First-principles data

## gaseous CdCl⁺, singlet, cation of: cadmium monochloride
ωB97X-D3(BJ) results
r(Cd-Cl): 2.233 Å